{"compound": "Ag2SnSi", "space_group": "Pmn21, orthorhombic", "method": "PET-MAD-S 1.6 (machine-learned potential)", "mean atomic volume [Å3/atom]": 20}
{"compound": "Sc2InN3", "space_group": "P4/mmm", "system": "+3% uniaxial strain along [001]", "method": "r2SCAN", "mean atomic volume [Å3/atom]": 12}
{"compound": "Ni2InSb", "space_group": "Immm", "system": "at 2 GPa", "method": "PBE", "mean atomic volume [Å3/atom]": 16}
{"compound": "InGaAs2", "space_group": "Pmn21, orthorhombic", "method": "CHGNet 0.3.0 (machine-learned potential)", "mean atomic volume [Å3/atom]": 27}